Relaxed structures from a DFT study of these cases:
- interstitial O in Ta5N6 (P63/mcm)
- a neutral N vacancy in Ta5N6 (P63/mcm)
- O trapped at a vacancy of N in Ta5N6 (P63/mcm)
- a neutral Ta vacancy in Ta5N6 (P63/mcm); the lowest of the inequivalent Ta sites
- O trapped at a vacancy of Ta in Ta5N6 (P63/mcm); the lowest of the inequivalent Ta sites, O next to 2 Ta and 4 N
- O migration by the interstitial mechanism in Ta5N6 (P63/mcm)

They can include metastable forms, forms that only their symmetry keeps from distorting, and reference structures, such as a clean host or a free molecule. Many lattices were held, and may come from another functional. Learned potentials proposed many of the starting structures, and made any amorphous part.

A supercell (96 N, 1 O and 80 Ta atoms), relaxed in r2SCAN:
177
Lattice="10.3869 0 0 -5.1935 8.9953 0 0 0 20.8756" pbc="T T T"
Ta 0.004 2.996 0.001
Ta 5.194 5.999 -0.001
N 1.771 0.003 1.26
N 6.966 0 1.256
N 4.307 1.535 1.257
N 9.499 1.536 1.268
N 1.712 2.964 1.272
N 6.909 2.966 1.26
N -0.821 4.499 1.269
N 4.37 4.497 1.26
N -3.482 6.033 1.259
N 1.709 6.03 1.26
N -0.883 7.463 1.261
N 4.308 7.463 1.261
Ta 3.512 0.002 2.596
Ta 8.705 0.001 2.599
Ta 0.839 1.459 2.609
Ta 6.036 1.457 2.595
Ta -1.752 3.044 2.608
Ta 3.439 3.041 2.6
Ta 0.916 4.495 2.61
Ta 6.109 4.499 2.6
Ta -1.755 5.956 2.601
Ta 3.439 5.955 2.6
Ta -4.352 7.54 2.6
Ta 0.841 7.54 2.597
N -0.888 1.541 3.949
N 4.313 1.53 3.93
N 6.906 2.967 3.934
N 4.372 4.501 3.939
N 1.713 6.032 3.937
N 6.901 6.034 3.938
N -0.884 7.472 3.932
N 4.309 7.46 3.937
N -3.42 8.994 3.937
N 1.767 8.994 3.929
N 1.708 2.962 3.951
N -0.819 4.495 3.951
Ta 2.592 1.479 5.197
Ta 7.771 1.518 5.196
Ta 5.174 2.992 5.197
Ta 0.023 6.004 5.193
Ta 5.192 6 5.227
Ta -2.582 7.48 5.201
Ta 2.601 7.517 5.199
Ta 0.001 2.995 5.251
N 0.914 1.518 6.477
N 6.077 1.537 6.476
N 8.648 2.947 6.476
N 3.52 2.969 6.465
N 0.823 4.532 6.476
N 6.018 4.499 6.473
N 3.482 6.031 6.474
N -1.732 6.061 6.466
N -4.308 7.464 6.474
N 0.889 7.462 6.477
N -1.773 8.994 6.475
N 3.406 8.962 6.467
Ta 9.437 1.338 7.84
Ta 4.369 1.455 7.822
Ta 1.914 3.009 7.841
Ta 6.929 3.046 7.827
Ta 4.294 4.5 7.822
Ta -0.966 4.651 7.84
Ta 1.769 5.972 7.827
Ta 6.94 5.966 7.823
Ta 4.348 7.526 7.824
Ta -0.848 7.556 7.823
Ta -3.504 8.978 7.827
Ta 1.67 8.983 7.822
O 0 2.998 8.178
N 6.065 1.533 9.169
N 3.524 2.946 9.184
N 6.008 4.499 9.173
N 3.487 6.038 9.172
N -1.715 6.075 9.184
N -4.304 7.454 9.172
N 0.891 7.471 9.17
N -1.764 8.986 9.171
N 3.384 8.971 9.184
N 0.983 1.372 9.292
N 8.487 2.963 9.292
N 0.919 4.663 9.289
Ta -0.001 2.997 10.277
Ta 5.192 5.999 10.437
Ta -2.595 7.491 10.448
Ta 2.597 7.5 10.448
Ta 2.618 1.452 10.499
Ta 7.736 1.51 10.501
Ta 5.191 2.995 10.452
Ta 0.029 6.033 10.502
N 4.331 1.531 11.739
N -0.884 1.57 11.677
N 1.679 2.949 11.675
N 6.894 2.971 11.745
N -0.797 4.476 11.676
N 4.37 4.503 11.717
N 1.721 6.041 11.739
N 6.9 6.03 11.718
N -0.893 7.484 11.736
N 4.311 7.46 11.717
N -3.417 8.981 11.741
N 1.76 8.977 11.738
Ta 0.837 1.459 13.038
Ta -1.751 3.044 13.04
Ta 0.916 4.494 13.038
Ta 3.513 0.001 13.074
Ta 8.707 0.001 13.057
Ta 6.035 1.456 13.076
Ta 3.438 3.043 13.057
Ta 6.107 4.499 13.06
Ta -1.757 5.955 13.056
Ta 3.439 5.955 13.059
Ta -4.352 7.538 13.059
Ta 0.841 7.541 13.074
N 1.77 0.004 14.404
N 4.304 1.54 14.408
N 9.496 1.535 14.376
N 1.714 2.962 14.37
N 6.91 2.967 14.406
N -0.822 4.501 14.374
N 4.368 4.498 14.396
N -3.483 6.032 14.396
N 1.709 6.028 14.404
N -0.887 7.458 14.404
N 4.309 7.463 14.394
N 1.776 8.994 14.407
Ta 0.004 2.996 15.639
Ta 2.583 1.509 15.664
Ta 7.8 1.5 15.664
Ta 5.196 3.005 15.668
Ta -0.005 5.986 15.661
Ta 5.193 5.999 15.665
Ta -2.599 7.494 15.668
Ta 2.602 7.491 15.667
N 3.417 0.004 16.926
N 8.619 0.001 16.927
N 0.881 1.536 16.93
N 6.083 1.537 16.927
N -1.704 2.964 16.927
N 3.482 2.966 16.925
N 0.823 4.494 16.927
N 6.021 4.502 16.93
N -1.713 6.029 16.926
N 3.483 6.029 16.933
N -4.308 7.463 16.93
N 0.887 7.455 16.926
Ta 1.682 0.002 18.267
Ta 6.875 0.001 18.266
Ta -0.838 1.46 18.267
Ta 4.352 1.456 18.266
Ta 1.753 3.042 18.266
Ta 6.951 3.042 18.267
Ta -0.914 4.496 18.266
Ta 4.279 4.498 18.269
Ta -3.438 5.954 18.269
Ta 1.756 5.954 18.267
Ta -0.84 7.54 18.266
Ta 4.353 7.54 18.269
N 3.418 0.002 19.606
N 8.615 0.002 19.607
N 0.884 1.533 19.604
N 6.08 1.535 19.603
N -1.708 2.965 19.606
N 3.484 2.963 19.608
N 0.824 4.498 19.606
N 6.019 4.5 19.609
N -1.711 6.031 19.604
N 3.483 6.031 19.607
N -4.307 7.461 19.608
N 0.887 7.46 19.605
Ta 2.589 1.505 20.872
Ta 7.793 1.501 20.87
Ta 5.196 2.998 20.871
Ta -0.005 5.994 20.872
Ta -2.592 7.495 20.871
Ta 2.595 7.493 20.871

A supercell (96 N, 1 O and 80 Ta atoms), relaxed in r2SCAN:
177
Lattice="10.3869 0 0 -5.1935 8.9953 0 0 0 20.8756" pbc="T T T"
Ta -0.008 3.004 0.002
Ta 5.188 6.01 0.001
N 4.312 1.53 1.163
N 1.683 2.987 1.239
N 6.918 2.979 1.243
N 4.366 4.534 1.235
N -3.439 8.992 1.242
N 6.975 0.001 1.261
N 9.491 1.543 1.261
N -0.832 4.502 1.267
N -3.485 6.047 1.258
N 1.703 6.048 1.271
N -0.889 7.457 1.261
N 4.309 7.474 1.268
Ta 3.409 3.094 2.48
Ta 3.505 0.008 2.558
Ta 8.712 0.003 2.609
Ta 0.845 1.459 2.594
Ta 6.033 1.468 2.558
Ta -1.752 3.045 2.609
Ta 0.905 4.516 2.604
Ta 6.107 4.497 2.591
Ta -1.759 5.951 2.607
Ta 3.43 5.973 2.604
Ta 6.032 7.539 2.608
Ta 0.836 7.551 2.614
N 4.227 1.677 3.672
N -0.844 1.542 3.94
N 1.728 2.929 3.946
N 6.904 2.944 3.92
N 4.395 4.466 3.943
N 6.879 6 3.936
N -3.4 8.989 3.922
N 6.975 0.014 3.955
N -0.81 4.493 3.962
N 1.701 6.051 3.957
N 4.309 7.449 3.962
N -0.901 7.461 3.953
Ta 2.764 1.384 5.221
Ta 7.839 1.508 5.194
Ta 5.214 2.797 5.221
Ta 0.082 2.985 5.219
Ta 5.166 5.923 5.217
Ta -0.007 6.001 5.234
Ta -2.628 7.456 5.195
Ta 2.601 7.504 5.234
O 4.65 0.946 5.689
N 8.629 0.001 6.507
N 0.934 1.544 6.486
N -1.632 2.968 6.495
N 3.487 2.958 6.542
N 0.843 4.5 6.49
N 5.987 4.464 6.486
N -1.717 6.02 6.507
N 3.476 6.017 6.492
N 6.039 7.399 6.499
N 0.886 7.465 6.5
N 6.407 1.685 6.634
N -2.063 8.79 6.633
Ta 4.378 1.419 7.801
Ta 1.766 3.044 7.842
Ta -0.887 4.508 7.843
Ta 4.274 4.492 7.843
Ta 1.758 5.952 7.841
Ta 4.333 7.523 7.843
Ta -0.826 1.457 7.852
Ta 7.024 3.09 7.921
Ta 6.945 5.943 7.853
Ta -0.847 7.518 7.856
Ta -3.588 8.958 7.92
Ta 1.707 8.991 7.857
N 3.437 0.007 9.191
N 0.875 1.547 9.197
N 6.07 1.526 9.192
N -1.675 2.993 9.202
N 3.483 2.968 9.187
N 0.838 4.503 9.189
N 6.014 4.515 9.197
N -1.703 6.017 9.197
N 3.474 6.023 9.19
N 6.041 7.45 9.204
N 0.892 7.456 9.19
N 3.433 8.985 9.198
Ta 2.62 1.5 10.42
Ta 7.799 1.512 10.428
Ta 0.008 3.003 10.446
Ta 5.181 2.981 10.421
Ta 5.191 5.996 10.446
Ta -2.604 7.494 10.428
Ta 0 6.002 10.451
Ta 2.601 7.501 10.451
N 6.977 0.006 11.711
N -0.888 1.538 11.716
N 4.304 1.542 11.717
N 1.719 2.955 11.714
N 6.904 2.956 11.706
N -0.819 4.499 11.718
N 4.377 4.49 11.715
N -3.483 6.038 11.716
N 1.71 6.037 11.715
N -0.892 7.459 11.711
N 4.307 7.459 11.72
N -3.408 8.994 11.708
Ta 3.513 -0.001 13.053
Ta 8.708 0 13.054
Ta 0.843 1.456 13.052
Ta 6.038 1.456 13.052
Ta -1.753 3.041 13.052
Ta 3.439 3.042 13.056
Ta 0.919 4.498 13.056
Ta 6.111 4.497 13.052
Ta -1.755 5.954 13.053
Ta 3.439 5.954 13.057
Ta -4.35 7.539 13.053
Ta 0.843 7.54 13.053
N 1.773 0.001 14.392
N 6.968 0 14.391
N -0.883 1.537 14.394
N 4.309 1.532 14.392
N 1.713 2.967 14.387
N 6.906 2.966 14.388
N -0.821 4.501 14.395
N 4.371 4.499 14.392
N -3.483 6.032 14.394
N 1.71 6.035 14.395
N -0.883 7.464 14.387
N 4.308 7.463 14.394
Ta 5.193 2.999 15.649
Ta 2.594 1.506 15.65
Ta 7.786 1.503 15.652
Ta 0.009 2.995 15.657
Ta -0.006 6.003 15.658
Ta 5.195 5.999 15.657
Ta -2.591 7.498 15.653
Ta 2.597 7.498 15.657
N 3.42 0.001 16.915
N 8.612 0.005 16.918
N 0.884 1.533 16.92
N 6.079 1.535 16.917
N -1.709 2.966 16.914
N 3.484 2.965 16.918
N 0.822 4.502 16.918
N 6.019 4.5 16.915
N -1.712 6.034 16.923
N 3.481 6.035 16.918
N -4.306 7.463 16.916
N 0.887 7.463 16.92
Ta 1.679 0.001 18.253
Ta 6.875 0.004 18.26
Ta -0.842 1.46 18.255
Ta 4.351 1.46 18.257
Ta 1.752 3.047 18.255
Ta 6.952 3.044 18.252
Ta -0.916 4.501 18.259
Ta 4.278 4.504 18.254
Ta -3.438 5.957 18.256
Ta 1.755 5.958 18.262
Ta -0.842 7.542 18.262
Ta 4.351 7.543 18.258
N 3.414 0.006 19.59
N 8.611 0.002 19.6
N 0.876 1.541 19.593
N 6.08 1.541 19.588
N 3.483 2.967 19.599
N 8.674 2.961 19.595
N 0.817 4.502 19.599
N 6.017 4.513 19.593
N -1.709 6.034 19.601
N 3.485 6.039 19.597
N -4.302 7.463 19.597
N 0.886 7.462 19.604
Ta 5.206 3.011 20.849
Ta 2.579 1.504 20.854
Ta 7.777 1.502 20.862
Ta 0 5.998 20.873
Ta -2.588 7.51 20.86
Ta 2.599 7.496 20.872

A supercell (96 N, 1 O and 80 Ta atoms), relaxed in r2SCAN:
177
Lattice="10.3869 0 0 -5.1935 8.9953 0 0 0 20.8756" pbc="T T T"
Ta 5.211 6.004 0.019
Ta 2.594 7.515 0.019
N 1.483 2.568 1.057
O 2.183 3.78 1.232
N 6.976 0.016 1.283
N 9.493 1.497 1.334
N 4.251 1.587 1.274
N 6.902 2.966 1.267
N -0.752 4.474 1.274
N 4.483 4.54 1.303
N -3.475 6.049 1.283
N 1.69 6.153 1.304
N -0.883 7.461 1.266
N 4.317 7.478 1.277
N -3.45 8.97 1.334
Ta 3.513 0.029 2.621
Ta 8.702 0.013 2.634
Ta 6.047 1.478 2.623
Ta -1.731 3.057 2.621
Ta 6.157 4.516 2.634
Ta -1.744 5.976 2.623
Ta -4.339 7.543 2.634
Ta 0.833 7.59 2.634
Ta 0.836 1.447 2.679
Ta 3.541 3.127 2.672
Ta 0.937 4.63 2.672
Ta 3.473 6.014 2.655
N 1.766 3.06 3.852
N 6.973 0.028 3.98
N 9.493 1.536 3.983
N 4.339 1.554 3.976
N 6.928 2.975 3.969
N -0.825 4.535 3.977
N 4.412 4.531 3.985
N -3.463 6.053 3.979
N 1.718 6.086 3.985
N -0.888 7.487 3.969
N 4.328 7.497 3.992
N -3.416 8.99 3.983
Ta 2.527 1.574 5.181
Ta 0.099 2.976 5.181
Ta 5.206 2.986 5.234
Ta -0.017 6.001 5.234
Ta 5.214 6.009 5.228
Ta 2.597 7.52 5.229
Ta 7.823 1.546 5.253
Ta -2.573 7.548 5.253
N 3.411 0.026 6.501
N 8.617 0.016 6.502
N 0.886 1.535 6.533
N 6.091 1.548 6.503
N -1.683 2.967 6.501
N 3.492 2.968 6.489
N 0.825 4.508 6.489
N 6.022 4.51 6.501
N -1.704 6.049 6.503
N 3.494 6.052 6.49
N -4.294 7.47 6.502
N 0.895 7.47 6.501
Ta 1.688 0.008 7.842
Ta 6.878 0.012 7.842
Ta -0.837 1.466 7.842
Ta 4.354 1.462 7.832
Ta 1.761 3.05 7.842
Ta 6.954 3.053 7.844
Ta -0.911 4.501 7.832
Ta 4.285 4.509 7.838
Ta -3.429 5.963 7.842
Ta 1.763 5.965 7.838
Ta -0.833 7.549 7.844
Ta 4.358 7.548 7.84
N 3.428 0.005 9.177
N 8.614 0.007 9.183
N 0.883 1.53 9.178
N 6.08 1.541 9.179
N -1.709 2.971 9.177
N 3.489 2.972 9.172
N 0.83 4.508 9.172
N 6.023 4.506 9.18
N -1.705 6.036 9.179
N 3.486 6.037 9.175
N -4.3 7.463 9.183
N 0.891 7.469 9.18
Ta 2.592 1.513 10.435
Ta 7.799 1.513 10.437
Ta 0.014 3.001 10.435
Ta 5.192 2.998 10.435
Ta 0 5.995 10.435
Ta 5.19 5.997 10.44
Ta -2.589 7.51 10.437
Ta 2.598 7.493 10.44
N 1.774 0.001 11.7
N 6.972 0 11.696
N -0.886 1.537 11.7
N 4.308 1.534 11.7
N 1.714 2.968 11.706
N 6.904 2.962 11.702
N -0.825 4.498 11.7
N 4.37 4.497 11.7
N -3.485 6.038 11.696
N 1.71 6.033 11.7
N -0.886 7.46 11.702
N 4.31 7.464 11.7
Ta 0.84 1.454 13.037
Ta 6.032 1.453 13.037
Ta 3.437 3.039 13.038
Ta 8.63 3.039 13.04
Ta 0.914 4.496 13.038
Ta 6.108 4.494 13.042
Ta -1.757 5.95 13.037
Ta 3.437 5.952 13.037
Ta 0.839 7.536 13.042
Ta 6.032 7.536 13.04
Ta -1.682 8.993 13.04
Ta 3.511 8.992 13.04
N 4.301 1.535 14.376
N 9.498 1.53 14.375
N 1.712 2.965 14.377
N 6.896 2.955 14.378
N -0.821 4.492 14.376
N 4.368 4.492 14.382
N 1.707 6.029 14.382
N 6.895 6.024 14.377
N -0.888 7.449 14.378
N 4.303 7.452 14.375
N -3.424 8.99 14.375
N 1.769 8.983 14.377
Ta 2.584 1.495 15.644
Ta 7.785 1.492 15.633
Ta 0.003 2.985 15.644
Ta -2.6 7.488 15.633
Ta 5.179 2.99 15.65
Ta 0 5.98 15.651
Ta 5.186 5.991 15.653
Ta 2.596 7.486 15.653
N 0.874 1.513 16.905
N 6.067 1.517 16.895
N 3.468 2.96 16.913
N 8.657 2.967 16.876
N 0.829 4.484 16.913
N 6.005 4.497 16.904
N -1.719 6.013 16.895
N 3.48 6.027 16.928
N 0.892 7.449 16.904
N 6.072 7.444 16.91
N -1.758 8.981 16.876
N 3.411 8.981 16.91
Ta 4.346 1.444 18.234
Ta 9.522 1.442 18.218
Ta 6.915 3.035 18.221
Ta -0.923 4.486 18.235
Ta 6.946 5.942 18.25
Ta -0.829 7.506 18.221
Ta -3.512 8.967 18.218
Ta 1.673 8.986 18.25
Ta 1.745 3.023 18.258
Ta 4.265 4.49 18.256
Ta 1.756 5.938 18.256
Ta 4.347 7.528 18.264
N 8.568 2.992 19.489
N -1.692 8.916 19.488
N 8.59 0.001 19.593
N 0.86 1.489 19.562
N 6.054 1.542 19.581
N 3.478 2.923 19.607
N 0.791 4.473 19.607
N 5.994 4.489 19.603
N -1.692 6.014 19.581
N 3.485 6.035 19.628
N -4.294 7.439 19.593
N 0.89 7.436 19.603
Ta 2.578 1.254 20.795
Ta -0.203 2.861 20.795
Ta 5.155 2.974 20.837
Ta -0.003 5.952 20.838
Ta 7.816 1.547 20.873
Ta -2.569 7.543 20.872

A supercell (96 N, 1 O and 80 Ta atoms), relaxed in r2SCAN:
177
Lattice="10.3869 0 0 -5.1935 8.9953 0 0 0 20.8756" pbc="T T T"
Ta 7.823 1.501 0.032
Ta 0.004 2.964 0.011
Ta 5.204 6.003 0.002
N 4.332 1.544 1.24
N 1.745 2.976 1.24
N 6.922 2.991 1.235
N 4.381 4.505 1.248
N -0.866 7.448 1.241
N -3.391 8.982 1.236
N 1.758 8.974 1.24
N -0.833 1.52 1.302
N -0.802 4.496 1.265
N -3.47 6.034 1.251
N 1.714 6.017 1.26
N 4.311 7.459 1.251
Ta 0.973 1.426 2.57
Ta 6.044 1.466 2.593
Ta -1.757 3.081 2.56
Ta 3.47 3.055 2.592
Ta 0.928 4.482 2.621
Ta 6.109 4.513 2.594
Ta -1.748 5.96 2.6
Ta 3.438 5.96 2.6
Ta -4.342 7.54 2.587
Ta 0.844 7.526 2.593
Ta -1.633 8.991 2.575
Ta 3.464 8.982 2.558
N 6.928 -0.001 3.938
N 4.317 1.546 3.933
N 1.765 2.96 3.935
N 6.903 3.009 3.894
N 4.384 4.515 3.937
N -3.485 6.053 3.946
N -0.875 7.461 3.939
N 4.3 7.474 3.934
N -3.278 8.97 3.906
N 9.059 1.558 3.955
N -0.829 4.502 3.962
N 1.71 6.035 3.951
O -0.037 1.123 4.388
Ta 0.007 2.992 5.231
Ta 5.219 2.969 5.226
Ta -0.004 6.015 5.208
Ta 5.178 6.003 5.204
Ta -2.587 7.51 5.226
Ta 2.587 7.545 5.206
Ta 2.627 1.55 5.255
Ta 7.562 1.589 5.318
N 3.405 0.008 6.511
N 8.567 0.012 6.496
N 3.461 2.969 6.537
N 8.655 2.953 6.5
N 0.792 4.478 6.47
N 5.99 4.509 6.495
N -1.719 6.029 6.492
N 3.473 6.053 6.479
N -4.311 7.471 6.478
N 0.88 7.462 6.491
N 5.95 1.517 6.618
N 0.928 1.586 6.587
Ta 9.532 1.458 7.843
Ta -0.935 4.496 7.835
Ta 4.262 4.506 7.838
Ta 1.743 5.955 7.828
Ta 6.936 5.958 7.827
Ta -0.856 7.531 7.838
Ta 4.338 7.545 7.83
Ta 1.668 0.004 7.856
Ta 4.31 1.456 7.888
Ta 1.747 3.048 7.886
Ta 6.924 3.044 7.868
Ta 1.656 8.991 7.854
N 8.598 0.003 9.177
N 0.865 1.526 9.213
N 6.056 1.52 9.222
N 3.469 2.985 9.211
N 8.662 2.966 9.187
N 0.806 4.511 9.177
N 6 4.505 9.179
N -1.726 6.029 9.177
N 3.467 6.032 9.169
N 0.87 7.453 9.179
N 6.069 7.458 9.175
N -1.789 8.985 9.201
Ta -0.011 3.001 10.444
Ta -0.012 5.995 10.443
Ta 5.174 6.002 10.433
Ta -2.611 7.493 10.449
Ta 2.589 7.496 10.433
Ta 2.591 1.501 10.458
Ta 7.782 1.506 10.455
Ta 5.185 3.003 10.461
N 4.298 1.536 11.724
N 9.497 1.537 11.716
N 1.701 2.963 11.716
N 6.902 2.967 11.718
N -0.83 4.498 11.719
N 4.361 4.503 11.718
N 1.701 6.035 11.709
N 6.888 6.034 11.713
N -0.896 7.46 11.713
N 4.298 7.461 11.711
N -3.427 8.991 11.715
N 1.772 8.991 11.716
Ta 0.836 1.456 13.056
Ta 6.031 1.456 13.056
Ta 3.433 3.042 13.06
Ta 8.627 3.041 13.057
Ta 0.911 4.498 13.054
Ta 6.104 4.5 13.054
Ta -1.76 5.953 13.053
Ta 3.433 5.954 13.052
Ta 0.837 7.539 13.052
Ta 6.029 7.538 13.055
Ta -1.685 8.993 13.054
Ta 3.507 8.994 13.053
N 6.964 -0.001 14.393
N 4.307 1.536 14.398
N 9.499 1.533 14.392
N 1.711 2.965 14.392
N 6.905 2.963 14.391
N -0.827 4.496 14.396
N 4.37 4.497 14.396
N -3.482 6.03 14.393
N 1.708 6.034 14.392
N -0.888 7.457 14.391
N 4.308 7.463 14.39
N -3.421 8.993 14.394
Ta 2.595 1.498 15.659
Ta 7.794 1.5 15.662
Ta 0.004 2.996 15.657
Ta 5.207 2.996 15.661
Ta 0.004 5.993 15.656
Ta 5.196 6 15.652
Ta -2.595 7.495 15.659
Ta 2.604 7.499 15.656
N 3.43 0 16.918
N 0.892 1.531 16.924
N 6.086 1.531 16.925
N -1.703 2.963 16.924
N 3.491 2.961 16.916
N 0.832 4.497 16.919
N 6.025 4.498 16.918
N -1.702 6.032 16.923
N 3.489 6.032 16.921
N -4.301 7.461 16.922
N 0.896 7.459 16.919
N 3.427 8.993 16.925
Ta 6.885 0 18.267
Ta -0.83 1.453 18.262
Ta 4.366 1.456 18.255
Ta 1.764 3.042 18.261
Ta 6.962 3.039 18.261
Ta -0.905 4.495 18.26
Ta 4.288 4.497 18.258
Ta -3.428 5.952 18.26
Ta 1.765 5.952 18.257
Ta -0.829 7.536 18.26
Ta 4.363 7.537 18.261
Ta -3.5 8.992 18.26
N 0.901 1.532 19.603
N 6.104 1.537 19.6
N -1.695 2.954 19.598
N 3.503 2.961 19.593
N 0.831 4.488 19.595
N 6.027 4.503 19.596
N -1.698 6.027 19.603
N 3.495 6.026 19.595
N -4.29 7.457 19.602
N 0.896 7.452 19.598
N -1.754 8.992 19.592
N 3.428 8.994 19.609
Ta 2.625 1.502 20.853
Ta 5.226 2.996 20.853
Ta 0.021 5.967 20.86
Ta -2.579 7.501 20.871
Ta 2.608 7.478 20.854

A supercell (95 N, 1 O and 80 Ta atoms), relaxed in r2SCAN:
176
Lattice="10.3869 0 0 -5.1935 8.9953 0 0 0 20.8756" pbc="T T T"
Ta 7.788 1.512 0.017
Ta 5.122 2.953 0.015
Ta -0.073 6.038 0.015
Ta 2.595 7.484 0.015
N 6.979 -0.001 1.272
N -0.878 1.537 1.269
N 4.314 1.481 1.332
N 1.717 2.927 1.268
N 6.909 2.953 1.277
N -0.809 4.495 1.267
N 4.385 4.497 1.264
N 1.713 6.042 1.275
N -3.479 6.07 1.269
N -0.88 7.513 1.331
N 4.316 7.457 1.267
O -3.384 8.993 1.273
Ta 8.715 -0.001 2.619
Ta 0.831 1.471 2.639
Ta 6.049 1.457 2.624
Ta -1.745 3.044 2.611
Ta 3.44 3.028 2.622
Ta 0.924 4.503 2.611
Ta 6.117 4.492 2.61
Ta 3.449 5.949 2.609
Ta -1.752 5.965 2.62
Ta 0.855 7.537 2.624
Ta 6.025 7.523 2.639
Ta 3.531 -0.001 2.667
N 4.378 4.49 3.949
N -3.442 8.993 3.93
N -0.883 1.54 3.958
N 4.326 1.514 3.976
N 1.709 2.97 3.957
N 6.915 2.965 3.958
N -0.813 4.503 3.952
N 1.72 6.03 3.958
N 6.901 6.025 3.958
N -0.866 7.48 3.975
N 4.312 7.455 3.954
N 1.785 8.994 3.964
Ta 2.599 1.486 5.215
Ta 7.793 1.502 5.221
Ta 0.007 3.003 5.225
Ta 5.182 2.992 5.229
Ta -0.017 6.004 5.231
Ta 5.196 5.988 5.225
Ta -2.593 7.505 5.216
Ta 2.603 7.487 5.22
N 3.419 0 6.502
N 8.615 0 6.487
N 0.887 1.535 6.49
N 6.084 1.535 6.491
N -1.705 2.962 6.491
N 3.485 2.959 6.496
N 0.824 4.497 6.492
N 6.017 4.497 6.494
N -1.711 6.032 6.499
N 3.487 6.029 6.494
N -4.306 7.456 6.489
N 0.893 7.458 6.491
Ta 1.682 -0.001 7.835
Ta -0.839 1.456 7.832
Ta 4.354 1.456 7.833
Ta 1.759 3.039 7.83
Ta 6.952 3.042 7.832
Ta -0.913 4.496 7.833
Ta 4.28 4.497 7.834
Ta -3.436 5.954 7.831
Ta 1.758 5.952 7.833
Ta -0.84 7.539 7.832
Ta 4.354 7.538 7.832
Ta 1.684 8.994 7.83
N 3.424 0.001 9.174
N 8.615 0.001 9.172
N 0.886 1.533 9.17
N 6.082 1.537 9.171
N -1.709 2.962 9.172
N 3.484 2.963 9.173
N 0.825 4.497 9.174
N 6.019 4.499 9.175
N -1.71 6.029 9.171
N 3.482 6.03 9.172
N -4.306 7.459 9.173
N 0.889 7.456 9.174
Ta 2.594 1.498 10.44
Ta 7.791 1.5 10.441
Ta 0.003 2.997 10.433
Ta 5.189 2.997 10.435
Ta -0.009 5.998 10.437
Ta 5.191 5.997 10.435
Ta -2.592 7.498 10.438
Ta 2.602 7.498 10.442
N 1.77 -0.001 11.704
N 6.963 0 11.702
N 4.305 1.535 11.703
N 9.498 1.535 11.705
N 1.709 2.966 11.705
N 6.901 2.962 11.704
N -0.825 4.498 11.702
N 4.369 4.497 11.703
N 1.707 6.036 11.702
N 6.901 6.034 11.702
N -0.887 7.463 11.705
N 4.307 7.463 11.706
Ta 3.508 0.002 13.043
Ta 8.703 0.001 13.043
Ta 0.837 1.458 13.042
Ta 6.033 1.457 13.044
Ta 3.434 3.042 13.043
Ta 8.629 3.042 13.045
Ta 0.913 4.498 13.043
Ta 6.106 4.499 13.044
Ta -1.758 5.955 13.044
Ta 3.435 5.954 13.045
Ta 0.839 7.54 13.044
Ta 6.03 7.54 13.042
N 1.767 0.001 14.383
N 6.968 0 14.384
N 4.302 1.534 14.379
N 9.493 1.538 14.387
N 1.705 2.961 14.382
N 6.904 2.965 14.384
N -0.824 4.497 14.381
N 4.369 4.498 14.383
N 1.709 6.035 14.385
N 6.896 6.038 14.383
N -0.888 7.466 14.379
N 4.302 7.461 14.386
Ta 5.185 2.994 15.648
Ta -0.01 6.002 15.648
Ta -2.593 7.499 15.647
Ta 2.595 1.502 15.651
Ta 7.784 1.505 15.656
Ta -0.001 3.002 15.659
Ta 5.191 5.998 15.658
Ta 2.595 7.494 15.657
N 3.413 0.001 16.919
N 8.602 0.002 16.924
N 0.878 1.526 16.918
N 6.075 1.534 16.923
N 3.473 2.977 16.901
N 8.668 2.962 16.915
N 0.822 4.5 16.914
N 6.015 4.499 16.914
N -1.721 6.02 16.902
N 3.473 6.033 16.915
N 0.885 7.461 16.923
N 6.073 7.468 16.915
Ta 4.35 1.459 18.248
Ta 1.746 3.041 18.24
Ta -0.918 4.487 18.247
Ta 4.275 4.508 18.247
Ta 6.939 5.955 18.239
Ta -0.844 7.536 18.249
Ta 6.871 0 18.269
Ta 9.54 1.453 18.259
Ta 6.942 3.044 18.263
Ta 1.748 5.952 18.263
Ta 4.346 7.543 18.259
Ta -3.519 8.994 18.265
N 3.469 3.008 19.537
N -1.725 5.987 19.538
N 3.416 0.001 19.613
N 8.603 0.001 19.614
N 0.893 1.545 19.605
N 6.08 1.544 19.608
N -1.705 2.958 19.607
N 0.808 4.492 19.596
N 6.001 4.504 19.598
N 3.486 6.035 19.606
N -4.298 7.45 19.605
N 0.888 7.45 19.609
Ta 2.728 1.594 20.829
Ta 0.024 2.992 20.841
Ta 5.218 6.003 20.837
Ta -2.466 7.401 20.83
